At the GAM level, the (100) surface of In2Sn5 (space group Immm) (5.0 Å film) (remark: doubtful) shows an electronic density of states near the Fermi level (within about 0.2 eV) of 0.630 states/eV per atom.
According to HSE06+D3(BJ), a 2D sheet of Hf₂ZrTi₂S₁₀ (space group C2/m) (layer count 2) has a computed minimum vertical band gap of 1.362 eV.
At the DFT-PBEsol level, an As-on-Te substitution (As_Te) (3-fold site) in In₂Te₃ (indium sesquitelluride) (space group Cm) (1 in every 21 substituted) (remark: doubtful) shows a total spin magnetic moment of the cell of 0.370 Bohr magnetons and a maximum local spin moment of 0.033 Bohr magnetons.
According to DFT-PBEsol, AgZn₄ (space group C2/m) has an average volume per atom of 14.5 Å³ per atom.
According to PET-OMat-S+D3(BJ) (machine-learned potential), a neutral Hf vacancy defect (v_Hf) in Hf₃S₅Te (space group P31m) (relative to the pure elements, supercell of 54 atoms) (remark: doubtful: the cell, or its vacuum, may be too small for this result) has a formation enthalpy of 6.63 eV.
According to DFT-HSE06, a neutral Ag vacancy defect (v_Ag) (site 2 of 3) in Ag₅Al (space group P4/mmm) (supercell of 24 atoms, under silver-rich conditions) (remark: doubtful: it includes the strain energy of another functional's geometry) has a formation enthalpy of 0.77 eV.
At the DFT-HSE06 level, a neutral Nb vacancy defect (v_Nb) in ScNbSi (space group P4/nmm) (supercell size: 24 atoms) (remark: doubtful: the average over energy may be far from the value at the Fermi level itself, and can even change the other way) shows an electronic density of states near the Fermi level (within about 0.4 eV) of 0.534 states/eV per atom.
At the DFT-r2SCAN level, Ba₂SrMg(110) (space group P4/mmm) (film thickness 15.3 Å) shows a surface formation energy of 0.38 J m⁻².
According to DFT-PBEsol, Ti₇Sn₄(101̄1) (space group R3̄m) (film thickness 14.3 Å) has a surface formation energy of 1.79 J m⁻².
At the DFT-HSE06 level, the (11-20) surface of La2Y3 (space group R-3m) (3.6 Å film) (remark: doubtful: it includes the strain energy of another functional's geometry) shows a surface formation energy of 0.96 J m⁻².
According to DFT-PBEsol, Zr₃InC (space group C2/m) has an electronic density of states near the Fermi level (within about 0.4 eV) of 0.555 states/eV per atom.
At the DFT-PBEsol level, a neutral P vacancy (next to 2 Al and 2 Ga) in Ga3Al4P7 (space group R3) (28-atom cell) shows a total spin magnetic moment of the cell of 0.937 Bohr magnetons and a maximum local spin moment of 0.099 Bohr magnetons.
At the DFT-PBEsol level, HoCuPb (space group P6₃mc) shows a spin polarization ratio near the Fermi energy of -77.89 % and a maximum local spin moment of 3.568 Bohr magnetons.
At the DFT-HSE06 level, Ag₂ZnSiO₄(100) (space group I4̄) (film thickness 4.9 Å) shows a CBM depth below vacuum of 3.20 eV.
According to SevenNet-l3i5 (machine-learned potential), a neutral Au vacancy defect (v_Au) (5-fold site) in Ba₂Au₃Sn₄Ge (space group P4̄m2) (relative to the pure elements, supercell of 30 atoms) has a formation enthalpy of 0.84 eV.
At the DFT-r2SCAN level, Ni₂V₂O₇ (nickel(II) pyrovanadate) (space group C2/c) (remark: not the ground state) shows a mass density of 3.834 g/cm³, a mean nearest-neighbour (NN) spacing of 1.740 Å, a lattice parameter a of 7.523 Å, a cell length b of 8.085 Å, a cell parameter along the c axis of 10.13 Å and a conventional unit cell angle β of 111.4 degrees.
At the r2SCAN+SOC level, the (010) surface of LaIrZn (space group Pnma) (8.3 Å film) shows a work function Φ of 2.98 eV.
At the DFT-HSE06 level, KYIn₂Cl₆ (space group R3) shows a lattice parameter a of 7.788 Å and a cell parameter along the c axis of 19.59 Å.
According to DFT (LDA), the (110) surface of CsPSSe2 (space group Immm) (22.7 Å film) has a CBM depth below vacuum of 3.48 eV.
At the optPBE-vdW level, a (110) thin film of La₅ScZn₄ (~8 Å thick, outermost Zn replaced by Cd) shows a work function Φ of 3.57 eV.
According to DFT-r2SCAN, Co₂Ni₃PtSi₆ (space group Pm) has a mass density of 7.730 g/cm³, a mean nearest-neighbour (NN) spacing of 2.328 Å, a lattice parameter a of 5.653 Å, a cell length b of 3.250 Å, a cell parameter along the c axis of 7.715 Å and a conventional unit cell angle β of 94.81 degrees.
According to DFT-HSE06, Ti₂Fe₃Sb₂(112̄0) (space group R3m) (film thickness 4.2 Å) has an IP of 4.39 eV.
At the DFT-PBEsol level, LuHOSe (space group P2₁/m) shows a CBM effective mass of 1.01 m_e.
At the optB86b-vdW level, anticotunnite dimagnesium silicide(001) (film thickness 8.0 Å) (remark: doubtful: it includes the strain energy of another functional's geometry) shows a surface formation energy of 0.89 J m⁻².
At the DFT-r2SCAN level, ordered Si₁.₅Ge₀.₅C(100) (space group Pmn2₁) (film thickness 7.8 Å) shows a mean nearest-neighbour (NN) spacing of 1.946 Å, a separation of the film's two opposite outermost atomic planes of 8.126 Å and a minimum interatomic distance of 1.783 Å.
At the DFT (LDA) level, Co₂Pd₃Ni₂ (space group R3m) shows an electronic density of states near the Fermi level (within about 0.4 eV) of 1.315 states/eV per atom, a spin polarization ratio near the Fermi energy of -59.88 % and a maximum local spin moment of 1.861 Bohr magnetons.
At the SCAN+rVV10 level, SrHg₂In₂(100) (space group I4/mmm) (film thickness 9.1 Å) (remark: doubtful: it includes the strain energy of another functional's geometry) shows a surface formation energy of 0.79 J m⁻².
According to DFT (LDA), Hf2PtSe4Te2 (space group Cm) (remark: doubtful: the gap is so narrow that the bands may be crossed or inverted) has a computed bandgap energy of 0.11 eV.
At the vdW-DF-C09 level, TiV₂Ir(110) (space group Ama2) (film thickness 3.9 Å) shows an electronic density of states near the Fermi level (within about 0.2 eV) of 1.311 states/eV per atom.
According to DFT-HSE06, Y₅InAl₂ (space group Fmmm) has an electronic density of states near the Fermi level (within about 0.4 eV) of 0.685 states/eV per atom.
According to SevenNet-l3i5 (machine-learned potential), a neutral Nb vacancy defect (v_Nb) in Hf₄NbN₄ (space group I4/m) (relative to the pure elements, supercell of 36 atoms) has a formation enthalpy of 1.53 eV.
According to DFT-PBEsol, Nb₅Se₄ (space group I4/m) has an electronic density of states near the Fermi level (within about 0.4 eV) of 0.544 states/eV per atom.